Task: estimate the DFT (PBEsol) result for the band of the torsion of OH bonded to Si (one mode per cell) at the reacting site after the step O-HfBr3* + NH3 → O-HfBr2(NH2)* + HBr (earlier: HfBr4 binds at O-H and loses Br as HBr) on (101)-oriented alpha-cristobalite SiO2 with 4.9 Q3 Si-OH surface sites per nm² (1.6 nm² cell) (remark: not checked against measurements; another conformer than in r2SCAN+rVV10; the product may have lower forms).
Answer: infrared band strength per cell for out-of-plane polarisation 1.4 km/mol